Calculated properties

Compound; Space group; Theory; Vibrational frequency with the highest IR intensity [cm^-1]; Integrated intensity of the strongest infrared absorption band [km/mol]; IR intensity summed over all modes [km/mol]; ω_LO,max [cm^-1]
Bi₂GdO₄Cl; No. 123; r²SCAN and PBEsol; 272; 4317; 6905; 523
mazorite (Ba₃P₂O₈); -; r2SCAN meta-GGA; 987; 3588; 8253; 1113
weberite-type NbGd₃O₇; No. 20; DFT (PBEsol); 337; 2361; 13683; 831
paraelectric SbSI; No. 62; r²SCAN+rVV10 and r²SCAN; 30; 522; 1284; 330
Ba₄Se₃S; No. 47; r²SCAN+rVV10 and r²SCAN; 119; 432; 1884; 217
Ti3Ni4Sb4; I-42m; r2SCAN meta-GGA; 262; 1773; 3954; 296
SrBPO5; P3121; r2SCAN meta-GGA; 955; 1255; 6161; 1268
Cu₂Mg₂Ca₃P₄; No. 164; r2SCAN meta-GGA; 210; 1628; 5179; 389
Nd2O2(O2); C2/m; r2SCAN meta-GGA; 265; 1058; 3734; 559
Mg₃Sr₄F₁₄; No. 189; r2SCAN meta-GGA; 216; 831; 5036; 580
monoclinic double perovskite NbSmSr₂O₆; -; r2SCAN meta-GGA; 313; 1247; 12605; 690
Mg₂Ge₂As₃P; No. 5; r2SCAN meta-GGA; 363; 389; 2236; 381
BiGeF₇; No. 4; r2SCAN meta-GGA; 572; 455; 3465; 675
minyulite (KAl₂(PO₄)₂(OH)·4H₂O); -; r²SCAN+rVV10 and r²SCAN; 3298; 2665; 25023; 3802
TaFeO₄; No. 12; r²SCAN+U and HSE06; 466; 1721; 8243; 1013
Ca₂BaSbAs; No. 99; r²SCAN+rVV10 and r²SCAN; 158; 381; 1097; 286
SrAlON; Pca21; r2SCAN meta-GGA; 715; 651; 3205; 851
Zn₃CdO₄; No. 156; r2SCAN meta-GGA; 360; 2455; 4252; 581
TiSrBaO₄; No. 107; r2SCAN meta-GGA; 47; 5745; 9930; 656
BaScO2F; P4/mmm; r2SCAN meta-GGA; 249; 1944; 4566; 655
Nb₃O₅; No. 9; PBEsol+U; 508; 1455; 8467; 793
C₁₈H₁₆MnN₅O₄; No. 2; r²SCAN+rVV10 and HSE06; 2099; 2732; 11318; 3197
rock-salt SrTe; No. 225; r²SCAN+rVV10 and r²SCAN; 122; 313; 313; 167
Ni₃CaCs₄F₁₂; No. 166; r²SCAN+U and HSE06; 392; 1491; 3924; 478
GaSiTe₃; No. 162; r²SCAN+rVV10 and r²SCAN; 362; 403; 1232; 368
AlGaCu₂Se₄; No. 82; r2SCAN meta-GGA; 348; 602; 1566; 366
Sr₆GeO₈; No. 225; r2SCAN meta-GGA; 294; 4343; 9513; 516
HgC₁₀N₂H₈Br₂; No. 65; r²SCAN+rVV10 and r²SCAN; 1639; 327; 1764; 3203
Cr₂NiO₄; No. 46; r²SCAN+U and HSE06; 489; 961; 4453; 722
V₂O₃F; No. 74; r²SCAN+U and HSE06; 522; 1398; 6840; 866
Cu₂La₂O₅; No. 12; r²SCAN and HSE06; 282; 1254; 6615; 689
ZnMg₃S₄; No. 215; r2SCAN meta-GGA; 341; 1201; 2859; 423